{"compound": "monoclinic Au3Al2GaSe6", "space_group": "Cm, No. 8", "method": "revPBE", "enthalpy of formation [eV atom⁻¹]": -0.30}
{"compound": "monoclinic Mo4S6SeTe", "space_group": "Pm, No. 6", "method": "PBE+D3(BJ)", "enthalpy of formation [eV atom⁻¹]": -0.85}
{"compound": "rhombohedral Ga7N2P5", "space_group": "R3m, No. 160", "method": "r²SCAN", "remark": "doubtful: it includes the strain energy of another functional's geometry", "enthalpy of formation [eV atom⁻¹]": -0.36}
{"compound": "hexagonal B2NSb", "space_group": "P-6m2, No. 187", "method": "LDA", "enthalpy of formation [eV atom⁻¹]": 1.53}